First-principles data

| formula | space group | theory | energy offset between the first and second valence bands [eV] |
|---|---|---|---|
| Ca2Al2Sn2O9 | Pbcn | r²SCAN | 0.00 |
| NaCO2Br | C2/m | r²SCAN | 0.00 |
| C7H2ClF3O2 | P21/c, #14 | r²SCAN+rVV10 | 0.00 |
| CuZn2AlTe4 | I-42m | r²SCAN+rVV10 | 0.00 |
| K2Mo3O10 (potassium molybdenum oxide) | C2/c, #15 | r²SCAN | 0.04 |
| Ba8Sb4H2O | I4/mmm | r²SCAN+rVV10 | 0.00 |
| CdP4 | P21/c | r²SCAN | 0.54 |
| Cs3Mg2PaS6 (cesium magnesium protactinium sulfide) | C2/m, #12 | r²SCAN+rVV10 | 0.06 |
| CaLaSbTe | R3m | r²SCAN+rVV10 | 0.00 |
| PtGa2Cl8 | C2/m | r²SCAN+rVV10 | 0.00 |
| Na4CdSi2Se6 | C2, #5 | r²SCAN | 0.06 |
| Rb2CePd3F12 (rubidium cerium palladium fluoride) | R-3m, #166 | r²SCAN | 0.00 |
| K2CaP2O6 | C2/m, #12 | r²SCAN | 0.58 |
| RbTlY2S4 (rubidium thallium yttrium sulfide) | P-6m2, #187 | r²SCAN+rVV10 | 0.49 |
| C16H16HgN2O8S2 | P-1, #2 | r²SCAN+rVV10 | 0.10 |
| TiGeO4 | Cmmm, #65 | r²SCAN | 0.63 |
| Ag3Bi3GeS8 | R-3m, #166 | r²SCAN | 0.10 |
| RbCuGa2Cl8 (rubidium copper gallium chloride) | P-3, #147 | r²SCAN+rVV10 | 0.00 |
| LaMg3P3 (lanthanum magnesium phosphide) | P63/mmc, #194 | r²SCAN | 0.00 |
| Rb2K3NaCl6 (rubidium potassium sodium chloride) | C2/m, #12 | r²SCAN+rVV10 | 0.00 |
| Tl3La3ZrS8 (thallium lanthanum zirconium sulfide) | R-3m, #166 | r²SCAN+rVV10 | 0.28 |
| FrClF4 | Immm | r²SCAN | 0.12 |
| half-Heusler TaRhSn | - | r²SCAN | 0.00 |
| BaYCuO3 (barium yttrium copper oxide) | Cmcm, #63 | r²SCAN | 0.11 |